DFT results

Calculations on GeSb2S2Te2 (space group R3m, no. 160) with LAK (remark: doubtful: the gap is so narrow that the bands may be inverted) yield a mean electron effective mass of 0.07 electron masses.
With DFT-r2SCAN, we obtain for SnSi6C7 (space group R3m) (+3% biaxial strain in the (0001) plane) a mean electron effective mass of 0.39 electron masses.
Calculations on ZrSi3C4 (space group P3m1, no. 156) with DFT-PBE yield a mean electron effective mass of 1.35 electron masses.
With LAK, we obtain for ordered Sn0.4Si0.6C (space group P3m1, no. 156) a mean electron effective mass of 0.41 electron masses.
With DFT-PBE, we obtain for alpha-BiB3O6 (space group C2) (+2.25% biaxial strain in the (100) plane, other dimensions held) a mean electron effective mass of 0.97 electron masses.
Calculations on Be3Cd3S5Se (space group P3m1, no. 156) (-1% uniaxial strain parallel to [0001]) with DFT-r2SCAN yield a mean electron effective mass of 0.27 electron masses.
With DFT (LDA), we obtain for BaPbCu4O4 (space group I-4m2) a mean electron effective mass of 0.77 electron masses.
Calculations on TaK3O8 (space group I-42m, no. 121) (+0.75% isotropic strain within the (001) plane) with DFT-PBEsol yield a mean electron effective mass of 1.46 electron masses.
Calculations on SnZn2SiO6 (space group R3, no. 146) with GLLB-SC yield a mean electron effective mass of 0.29 electron masses.
Calculations on TiZrBa2O6 (space group Pmm2, no. 25) (+1% isotropic strain within the (010) plane) with mBJ yield a mean electron effective mass of 1.05 electron masses.
Calculations on lanthanum zirconate (La2Zr2O7) (space group Fd-3m, no. 227) (-1.6% uniaxial strain parallel to [001]) with SCAN yield a mean electron effective mass of 1.04 electron masses.
Calculations on cubic zinc(II) selenide (+2.4% isotropic strain within the (001) plane) with DFT-r2SCAN yield a mean electron effective mass of 0.12 electron masses. Measurements on unstrained ZnSe (zincblende, F-43m) find an electron mass of 0.14 m_e (300 K).
With mBJ, we obtain for SnZrO4 (space group C2, no. 5) a mean electron effective mass of 0.92 electron masses.
Calculations on Cd2MgSeTe2 (space group P3m1, no. 156) with DFT-PBEsol yield a mean electron effective mass of 0.09 electron masses.
Calculations on lanthanum yttrium oxide (LaYO3) (space group P3m1, no. 156) with WC yield a mean electron effective mass of 0.98 electron masses.
With DFT-PBE, we obtain for a free-standing 2D crystal of TiZrPtS6 a mean electron effective mass of 1.37 electron masses.
Calculations on Au7InO4 (space group C2/m, no. 12) (+2% isotropic strain within the (100) plane) with DFT-PBE yield a mean electron effective mass of 0.71 electron masses.
Calculations on Al4InAs4Sb (space group Imm2, no. 44) (-1.2% uniaxial strain parallel to [100]) with DFT (LDA) yield a mean electron effective mass of 0.13 electron masses.
Calculations on MgHgS2 (space group P-4m2) (on the lattice of CdHgS2) with DFT (LDA) yield a mean electron effective mass of 0.11 electron masses.
With DFT-PBEsol, we obtain for GaAl2As3 (space group P3m1) a mean electron effective mass of 0.08 electron masses.
Calculations on ScGaN2 (space group P3m1) (+1.5% biaxial strain in the (11-20) plane) with DFT (LDA) yield a mean electron effective mass of 0.22 electron masses.
Calculations on CuK5Se3 (space group P-62m, no. 189) with DFT-r2SCAN yield a mean electron effective mass of 0.29 electron masses.
With DFT-PBEsol, we obtain for ordered Mg0.2Zn0.8O (space group I-4, no. 82) (+2% isotropic strain within the (001) plane) a mean electron effective mass of 0.19 electron masses.
Calculations on Al3InP2As2 (space group Pm, no. 6) ((001) biaxial strain, ε_∥ = +2.4%, ε_⊥ = 0) with DFT-PBE yield a mean electron effective mass of 0.11 electron masses.